Calculated properties

Crystal	Space group	Case	Method	V/N [Å³ per atom]
HfAuAl	P63/mmc	-	PET-MAD-S 1.6 (machine-learned potential)	17.8
ScIrGa2	Cmcm	at a pressure of 1.5 GPa	HISS	16.4
In3Ga2AlSb6	C222	-	PBEsol	31.6
In4SbPBi2	I-4	+3% biaxial strain in the (001) plane	vdW-DF3-opt2	35.0